First-principles data

amorphous HfO2 surface with an OH density of 6.7 nm⁻², reaction O-H* + Hf(MeCp)2Me(OMe) → O-Hf(MeCp)2Me* + MeOH (Hf(MeCp)2Me(OMe) = methoxo(methyl)bis(methylcyclopentadienyl)hafnium) at a full inhibitor layer of aniline (bound by aniline + OH* → C6H6N* + H2O; 4.2 per nm²), less one molecule per cell,, 1.19 nm² supercell by HSE06-D3(BJ)//r²SCAN+rVV10 (remark: not checked against measurements; a surface atom is drawn up, over an unknown barrier; one patch of a glass that a learned potential made) -> final-state energy with products adsorbed, relative to reactants at infinite separation 0.71 eV, reaction energy including product desorption, relative to the separated reactants 1.14 eV
amorphous SiO2 surface with an OH density of 4.1 nm⁻², reaction O-H* + Si(NCO)4 → O-Si(NCO)3* + HNCO, 1.45 nm² supercell by ωB97M-V//r²SCAN+rVV10 (remark: not checked against measurements; one patch of a glass that a learned potential made; the slab has a lower form) -> final-state energy with products adsorbed, relative to reactants at infinite separation -1.07 eV, reaction energy including product desorption, relative to the separated reactants -0.51 eV, reaction energy for desorption of the gaseous product 0.55 eV
amorphous Al2O3 surface with an OH density of 7.2 nm⁻², reaction O-H* + MoF6 → O-MoF5* + HF at a full inhibitor layer of ethanol (bound by EtOH + OH* → C2H5O* + H2O; 5.4 per nm²), 1.11 nm² supercell by r²SCAN+rVV10 (remark: not checked against measurements; one patch of a glass that a learned potential made; the slab has a lower form) -> reaction energy including product desorption, relative to the separated reactants -0.52 eV
splitting of surface-bound C6H6 into surface-bound cyclo[CCHCHCHCHCH] and one H adatom on the (110) face of molybdenum by rev-vdW-DF2 (remark: not checked against measurements) -> ΔrE for separately adsorbed species 0.11 eV
elementary step Ir(CH2CHCH2)3* + H* → Ir(CH2CHCH2)2* + CH3CHCH2* on Al/Ir-terminated IrAl(110) by RPBE//rev-vdW-DF2 (remark: this method puts whole depositions too far uphill; a bond is so stretched that an adsorbate may be little more than its pieces) -> ΔrE for separately adsorbed species -1.83 eV
*CH2NH2 → *CHNH2 + *H over Ru(10-11) by optB88-vdW//rev-vdW-DF2 (remark: not checked against measurements) -> ΔrE for separately adsorbed species -0.30 eV
the reaction SiCl2F2* → SiClF2* + Cl* on Si-terminated C49-TiSi2(021) (axes a < c < b) by r²SCAN+rVV10//rev-vdW-DF2 (remark: not checked against measurements) -> ΔrE for separately adsorbed species -1.20 eV
Si0.5Ge0.5(100)-2×1 capped with one H per dimer atom, etch step (*Ge)GeH3 + H(g) → *Ge• + GeH4(g) (H• breaking the last Ge-Ge back bond; once the site has reacted with 2 H2), 1.22 nm² surface cell by HSE06-D3(BJ)//r²SCAN+rVV10 (remark: not checked against measurements; one random arrangement of the alloy) -> reaction energy at infinite separation of both reactants and products -1.18 eV
amorphous Si3N4 substrate covered with NH2 at 4.3 per nm² and NH at 4.3 per nm², etch step (*N)Si(OH)3 + H2O(g) → *NH + Si(OH)4(g) (H2O breaking the last Si-N back bond; once the site has reacted with 2 H2O), at the Si atom initially coordinated to three O at 1.62, 1.64 and 1.64 Å and one N at 1.75 Å, breaking the 1.75 Å bond, 1.16 nm² supercell by HSE06-D3(BJ)//r²SCAN+rVV10 (remark: not checked against measurements; its edge-sharing tetrahedra may be unusually reactive; one patch of a glass that a learned potential made; one site of one small amorphous model; the surface is metastable, as it has a lower form) -> energy of reaction for infinitely separated reactants and products 0.15 eV, reaction energy from separated reactants to adsorbed products -1.05 eV, energy required to desorb the volatile reaction product 1.20 eV
scission of CH2N(CH2)CHC* into CH2N(CH)CHC* and H* on the (100) face of the δ phase of Ni2Si terminated by Ni (axes b < a < c) by optB88-vdW//rev-vdW-DF2 (remark: not checked against measurements) -> ΔrE for separately adsorbed species 0.63 eV
reaction AlH(Cp)* → AlH* + (Cp)* on Al/Co-terminated CoAl(110) by r²SCAN+rVV10//rev-vdW-DF2 (remark: this method puts whole depositions too far uphill; the slab's lower magnetic state isn't used) -> ΔrE for separately adsorbed species 0.37 eV
C2H6(a) → C2H5(a) + H(a) on CoSi(100)-Co/Si by RPBE//rev-vdW-DF2 (remark: not checked against measurements) -> ΔrE for separately adsorbed species 0.40 eV